Computed values

TM predicts that NiCo4Ru3Fe2 (Pm) (remark: doubtful: it includes the strain energy of another functional's geometry) has a formation energy referenced to the P4/m phases of Fe5Co4Ni and Ru5Co4Ni of 77.00 meV/atom.
PBEsol+SOC predicts that NiCo4RuFe4 (Pm) (remark: doubtful: the cell and its end members may not have kept one structure) has a formation energy referenced to the P4/m phases of Fe5Co4Ni and Ru5Co4Ni of 27.44 meV/atom.